First-principles data

Within HSE06 hybrid DFT, CaPd2Sn2Y (space group P-3m1) is found to have a min. optical phonon freq. at Γ (imag. as negative) of 71.39 1/cm.

Ni2Si (space group Fm-3m) (fixed Pd2Si cell) was studied in optB86b-vdW, where its min. optical phonon freq. at Γ (imag. as negative) equals 137.8 1/cm.

Within MACE-MPA-0 (machine-learned potential), CGe6PbSi6 (space group R3m) is found to have a min. optical phonon freq. at Γ (imag. as negative) of 29.46 1/cm.

Within DFT (PBEsol), GeMnRu (space group P6_3/mmc) is found to have a min. optical phonon freq. at Γ (imag. as negative) of -88.85 1/cm.

Ba2NbO6Tl (space group R-3) was studied in MACE-MPA-0 (machine-learned potential), where its min. optical phonon freq. at Γ (imag. as negative) equals 14.04 1/cm.

Within DFT (PBEsol), YZrGe (space group P4/nmm) is found to have a min. optical phonon freq. at Γ (imag. as negative) of 97.71 1/cm.

CMo2N4Ta3 (space group P3m1) was studied in PET-OMat-S (machine-learned potential), where its min. optical phonon freq. at Γ (imag. as negative) equals 77.59 1/cm.

Within DFT (PBEsol), AsGaIn4P4 (space group I-4m2) is found to have a min. optical phonon freq. at Γ (imag. as negative) of 48.11 1/cm.